compound  space group  case  functional  r2SCAN work of adhesion to Ru(0001) [J m⁻²]  Wad/W_coh with Ru(0001) (r2SCAN)  γ_int with Ru(0001) (r2SCAN) [J m⁻²]
ZrSi2O6  C2/c  partner: Ru(0001), face: (1 1 -1)  r2SCAN  0.69  0.12  3.12